Computed values

[HISS] baddeleyite-type HfO2, C_O–H_i center, O site surrounded by 4 Hf atoms averaging 2.20 Å away, m_tot(q = -2) = 1 μB, m_tot(q = -3) = 0 μB (remark: one charge is never the lowest (negative U); the pair isn't bound at some charges; such values missed their lab check): emission FWHM at 0 K for electron capture in charge state -2 = 0.51 eV